Calculations on the reaction [Zn(NH$_{3}$)$_{3}$(H$_{2}$O)$_{3}$]²⁺ ⇌ [Zn(NH$_{3}$)$_{3}$(OH)]⁺ + 2 H$_{2}$O + H⁺ in aqueous solution with r2SCAN-D4/SMD//B3LYP-D4 with 12 explicit outer waters (remark: the same calculation in ωB97M-V/SMD missed its lab check; the method's mean absolute error on like measurements is 2.6 log units) yield a pKa at 25 °C of 6.6.
With PBE0-D3(BJ)/SMD//B3LYP-D4 with 12 explicit outer waters, we obtain for the aqueous equilibrium H2P2O7²⁻ ⇌ HP2O7³⁻ + H⁺ (ligand, in any protonation state: pyrophosphate) (remark: the method's mean absolute error on like measurements is 1.6 log units) a pKa at 25 °C of 5.9.
Calculations on the aqueous equilibrium [In(C2H7O7P2)(H2O)4]²⁺ ⇌ [In(C2H6O7P2)(H2O)4]⁺ + H⁺ (ligand, in any protonation state: 1-hydroxyethane-1,1-diphosphonate) with PBE0-D3(BJ)/SMD//B3LYP-D4 with no outer waters and a literature proton hydration energy (remark: the same calculation in ωB97M-V/SMD missed its lab check; the method's mean absolute error on like measurements is 4.1 log units) yield a pKa at 25 °C of -3.3.
Calculations on the reaction [Pd(C$_{3}$H$_{4}$N$_{2}$)(H$_{2}$O)$_{3}$]²⁺ ⇌ [Pd(C$_{3}$H$_{4}$N$_{2}$)(OH)(H$_{2}$O)$_{2}$]⁺ + H⁺ in aqueous solution (ligand, in any protonation state: imidazole) with ωB97M-V/C-PCM//B3LYP-D4 with no outer waters and a literature proton hydration energy (remark: the same calculation in ωB97M-V/SMD missed its lab check) yield a pKa at 25 °C of -4.2.